According to r2SCAN on HSE06 geometries, copper on the lanthanum site in A-lanthanum(III) oxide (charge +1, spin 1/2, about C1 symmetry, nucleus: La with 7 O at 2.29 to 2.70 Å, 2.68 Å from the atom with the most spin) (remark: a lower, rearranged state exists; the isotropic part lacks core polarization) has an isotropic HFCC for lanthanum-139 of -7.05 MHz and a lanthanum-139 axial hyperfine parameter b (with A∥ = a + 2b) of 28.9 MHz.
According to r2SCAN+rVV10, a neutral Ga atom on Si's site in H-covered Si(001)-2×1 (2.36 nm² cell) (remark: this method missed its lab check; a state is metallic, and so sensitive to the k-mesh) has a sixth-layer segregation energy relative to the ninth layer, negative if favourable of 0 eV and a segregation energy from the ninth atomic layer to the top atomic layer, with that site's H gone to the gas as ½ H2 (negative if favourable) of -0.20 eV.
According to PBE0-D3(BJ)//ωB97X-D3(BJ), Co(tmeda)Cl₂ + Cl → Co(CH₃N(CH₂)CH₂CH₂N(CH₃)CH₃)Cl₂ + HCl in the gas phase (tmeda: tetramethylethylenediamine) (remark: the same calculation in ωB97M-V missed its lab check on transition metals' reaction enthalpies; spin-contaminated) has a ΔH_r(T = 298 K) of -75.1 kJ/mol.
According to HSE06+rVV10 on r2SCAN+rVV10 geometries, single Ga atom on freestanding pristine monolayer 1T-SnS₂ (remark: the same calculation in r2SCAN+rVV10 missed its lab check; a lower state that displaces an atom of the sheet isn't counted) has a binding energy at the most stable site, relative to the free atom (positive = bound) of 2.21 eV.
According to r2SCAN on HSE06 geometries, Ga on Si's site next to P on Si's site in α-quartz SiO2 in P3221 (charge +1, spin 1/2, about C1 symmetry, nucleus: O with 1 Si at 1.69 Å and 1 Ga at 1.92 Å, with the most spin) (remark: HSE06, which gave the structure, may spread the hole too far) has a ¹⁷O nuclear quadrupole coupling e²Qq/h of -9.85 MHz and an integrated spin magnetization in the atom's Voronoi volume of 0.665 electrons.
According to TASK, an O vacancy in the interfacial region between HfO₂ and the In-terminated InP(001) substrate (2.1 Å into the amorphous HfO2 from interface 1, the upper cation-terminated (001) face of InP against HfO2, at a site bonded to 3 Hf) (remark: one site in one model; shallow levels aren't counted; includes a wider rearrangement of the stack; a lower structure may be missing) has a thermodynamically stable charge state for all Fermi levels in the InP gap of 2 e.
At the LAK on r2SCAN geometries level, GaAlAs₂ (space group P-4m2) in which Zn replaces 6.25% of the Al atoms (6.8×10²⁰ cm⁻³) (periodically doped ordered alloy, neutral impurities, r2SCAN cell parameters from before doping, excluding SOC) (remark: not checked against measurements) shows a valence band maximum relative to the Fermi level in the undoped crystal with the same hole density and a uniform neutralising background of 0.185 eV.
At the B3LYP-D4/C-PCM with 12 explicit outer waters level, aqueous [Ga(C2H4NO2)3] (octahedral, singlet, ligand bound by 3 amine N and 3 carboxyl O; ligand, in any protonation state: glycinate) shows a mean coordination bond length ⟨Ga–O(carboxyl)⟩ of 2.012 angstrom, a d_av(Ga–N_amine) of 2.065 angstrom, a H-bond count with outer waters (solute as donor) of 6 and a number of solute–outer water hydrogen bonds with the solute as acceptor of 7.
At the GGA-PBEsol level, Pd interface diffusion at the Rh(111) ∥ α-Al₂O₃(0001) CSL interface (Al-terminated) (3:1 surface unit cells, twist angle 30°, in-plane strain in Al₂O₃ of -2.2% and -2.2%) (remark: the same calculation in r2SCAN missed its lab check; an idealized interface; the cell's two interfaces act on each other across the thin layer) shows a segregation energy relative to the most stable site in bulk Rh (negative = favourable) of -0.19 eV.
According to transition-state theory on r2SCAN+rVV10, the etch step (*Ge)2(*GeH)Ge(OH) + HF(g) + H2O(g) → (*Ge)2GeF(OH) + *GeH2 + H2O(g) (HF breaking the Ge-Ge dimer bond, with H2O as the proton's relay) on Ge(100)-(2×1), with one OH and one H on each dimer, and every OH on the same side of the row (at the Ge that starts bonded to O at 1.80, Ge at 2.44, Ge at 2.45 and Ge at 2.51 Å, whose 2.51 Å bond breaks, 1.28 nm² cell) (remark: this method missed its lab check on barriers; a higher saddle may lie on the way) has a decadic logarithm of the barrier-crossing rate constant in s⁻¹ from the adsorbed state at 25 °C of -20.9, a decadic logarithm of the barrier-crossing rate constant in s⁻¹ from the adsorbed state at 250 °C of -6.0 and a decadic logarithm of the barrier-crossing rate constant in s⁻¹ from the adsorbed state at 600 °C of 1.9.
According to LAK ΔSCF on r2SCAN geometries, an O atom (bonded to 2 Hf at 2.08 Å and 2 Mo at 2.27 to 2.41 Å; 2.4 Å from the defect's centre; 1.9 Å into the monoclinic HfO2(010) from the electrode's outer plane) at an O vacancy (4.3 Å into the monoclinic HfO2(010) from the electrode's outer plane) in a stack of monoclinic HfO2(010) between Mo(110) electrodes with 5.6 more O per nm² (remark: atoms' shifts narrowly missed their lab check; one small model of the interface; a lower structure may be missing) has an O 1s core-level shift relative to the same atom in the defect-free structure of -0.02 eV.
According to r2SCAN+rVV10, the reaction PH3(g) → PH2* + H* (dissociative adsorption; PH2 goes to the N atom and H to the In atom) at two bonded surface atoms (bare In and bare N) on clean (10-10)-oriented InN surface (1.61 nm² slab cell) (remark: this method missed its lab check on barriers) has a forward reaction barrier from the adsorbed state of 0.70 eV, an E_TS relative to separated reactants of -0.51 eV and an activation energy for the back reaction of 1.72 eV.
According to HSE06-D3(BJ)//r2SCAN+rVV10, the etch step (*C)3Si• + F2(g) → (*C)3SiF + F(g) (the dangling bond taking F from F2) on (0001)-oriented 4H-SiC in which every outermost silicon atom carries one hydrogen atom (periodic slab with a lateral area of 0.98 nm²) (remark: on the hexagonally stacked one of this polytype's two terraces) has a calculated gap between the highest occupied and lowest unoccupied levels of the thin slab before reaction, including surface states of 2.21 eV, a highest occupied orbital energy of the initial slab on the absolute vacuum scale of -5.63 eV and an E_LUMO (slab, before reaction, vs. vacuum) of -3.42 eV.
According to rev-vdW-DF2, NH2 adsorbed on Rh(211) precovered with 2.8 CH2CHCH2 per nm² (1.07 nm² cell) (remark: this method missed its lab check on clean surfaces) has a ΔE_f [NH₃(g)/H₂(g) reference] of -0.51 eV and a weakening of adsorption relative to the clean surface (positive if weaker) of 0.48 eV.
At the HISS level, a carbon–vacancy defect pair (C_{As}–v_{As}) in cubic gallium(III) arsenide (total magnetic moment 1 μB for q = +1 and 0 μB for q = 0) (remark: one charge is never the lowest (negative U); such values missed their lab check) shows a structural relaxation energy of the q = 0 state from the atomic positions of the q = +1 state of 0.66 eV.
At the r2SCAN ΔSCF on HSE06 geometries level, an In atom (bonded to 5 O at 2.07 to 2.25 Å; bonded to the added O; 0.6 Å into the amorphous InGaZn4O7 from the interface) at interstitial O (charge -2; 2.2 Å into the amorphous InGaZn4O7 from the interface) in a stack of a-Al₂O₃/a-InGaZn₄O₇ stack (remark: atoms' shifts narrowly missed their lab check; one small model of the interface; includes a wider rearrangement of the stack) shows an In 3d core-level shift relative to the same atom in the defect-free structure of -0.83 eV.